DFT (PBEsol) run on Hf2LaN10Ta2Y3 in Pm, monoclinic finished: formation energy from the elements = -1.61 eV atom⁻¹
r²SCAN+U run on Cs9K3Fe2W4O24 in P-3m1 finished: V/N = 21.4 Å³/atom
r2SCAN meta-GGA run on SrCaYTaO6 in P-1, (001) surface finished: E_surf = 1.18 J/m^2
r²SCAN+rVV10 run on BiCa4O6 in R3, rhombohedral finished: B_0 = 66 GPa